First-principles data

Task: estimate the r2SCAN+U result for orthorhombic MnO in Cmcm.
Answer: max. atomic moment 4.09 μ_B, J$_{s}$ 0.00 T and energetic preference for ferromagnetism over the lowest-lying alternative ordering -90 meV per magnetic atom
In experiments on MnO (Fm-3m), the ordered moment is 5 μB (for Mn, neutron diffraction).

Q: What does PBE give for cubic Co$_{4}$Cu$_{3}$O$_{12}$ in Im$\bar{3}$?
A: The formation enthalpy is -0.7 eV per atom.